Simulation summary

We ran HSE06 on RuCu8 [I4/mmm] (pressurized to 3 GPa) and found that its density of states within about 0.2 eV of the Fermi level is 0.380 states/eV per atom.
When cubic zinc(II) sulfide (uniaxial strain ε = -2% along [001]) is calculated with HSE06, the theoretical band gap is 3.3 eV. Experimentally, unstrained ZnS (sphalerite, F-43m) has a band gap of 3.6 eV (at Γ).
When Nb2PtPd [P4/mmm] is calculated with PET-OMat-S (machine-learned potential), the formation energy is -0.5 eV/atom.
When Pt5NiSi3 [Amm2] is calculated with r2SCAN, the formation energy is -0.7 eV/atom.
When ordered Hf0.75Ti0.25Se2 [P1] is calculated with HSE06 (remark: doubtful: it includes the strain energy of another functional's geometry), the energy of mixing from HfSe2 and TiSe2 in the P21/c structure is 9.519 meV/atom.
When Li2MgGa [Fm-3m] is calculated with vdW-DF-cx, the density of states within about 0.2 eV of the Fermi level is 0.310 states/eV per atom, the mean Fermi velocity is 9.515 10⁵ m/s, the shear modulus (Hill average) is 20.58 GPa, the Young's modulus (Hill average) is 50.38 GPa, the elastic constant C11 is 38.56 GPa and the elastic constant C12 is 26.39 GPa.
We ran HSE06+BSE on Ca2MnI6 [P-31m] and found that its binding energy of the lowest direct exciton is 0.926 eV, its energy of the lowest bright exciton is 3.580 eV and its refractive index at 589 nm with excitons is 2.070.
When AlIn3N2PAs [P1] (-1% uniaxial strain along [001]) is calculated with PBEsol, the volume is 19 Å³/atom.
We ran r2SCAN on Mg2C3 [Pnnm] and found that its static dielectric constant is 10.
We ran PBEsol on CaZrPbO5 [P-1] (+2.4% axial strain along [100] at fixed cross-section) and found that its lowest optical phonon at the zone centre (negative if imaginary) is 55.91 cm⁻¹, its mean electronic relative permittivity is 5.474 and its long-wavelength refractive index (mean over directions) is 2.340.
We ran revM11 on P2Se [P21/m] (-0.75% biaxial strain parallel to (001)) and found that its theoretical band gap is 4.4 eV.
When CaYRh2 [Fm-3m] (constrained to the CaYPt2 lattice) is calculated with r²SCAN+SOC, the density of states within about 0.2 eV of the Fermi level is 0.369 states/eV per atom and the mean Fermi velocity is 7.879 10⁵ m/s.
When RbBaSrO6Br [R3m] is calculated with rMS-RPBEl, the theoretical band gap is 1.7 eV.
When Sc6Sn2N [P-3m1] is calculated with PBEsol, the lowest optical phonon at the zone centre (negative if imaginary) is 106.7 cm⁻¹, the resistivity from phonons at 300 K (in the basal plane) is 52.81 μΩ cm, the resistivity from phonons at 300 K (along c) is 104.8 μΩ cm, the electron-phonon coupling constant λ is 0.755 and the electrons' mean free path at 300 K is 3.128 nm.
We ran HSE06 on Ni3AgAu2In6 [R-3] (+4.5% (0001) biaxial strain, out-of-plane dimension fixed) and found that its theoretical band gap is 0.0 eV.
When AgCaAlTe3 [P1] is calculated with PBEsol, the volume is 30 Å³/atom.
When ZrIrCoAl [F-43m] is calculated with HISS, the theoretical band gap is 0.0 eV.
When La2MnO4 [I4/mmm] is calculated with HSE12, the magnetic moment is 0.0 μB/atom.
When YTiIr2Al [I-4m2] is calculated with MACE-MPA-0 (machine-learned potential), the elastic constant C44 is 32.08 GPa, the Poisson's ratio (Hill average) is 0.386, the longitudinal speed of sound in a polycrystal is 4.321 km/s, the transverse speed of sound in a polycrystal is 1.865 km/s and the elastic Debye temperature is 236.6 K.
When half-Heusler ZrRuSb is calculated with LDA (VWN), the theoretical band gap is 0.0 eV.
We ran HSE06 on TaMn [Pm-3m] (remark: doubtful: it includes the strain energy of another functional's geometry) and found that its formation energy is 0.4 eV/atom.
When RaSrBr4 [R-3m] (+2% biaxial strain parallel to (0001)) is calculated with r2SCAN, the volume is 38 Å³/atom.
When CaCu2SiS4 [I-42m] is calculated with HSEsol, the theoretical band gap is 2.9 eV.
When Hf2PbSiO8 [Cmm2] is calculated with PET-OMat-S (machine-learned potential), the bulk modulus is 193 GPa.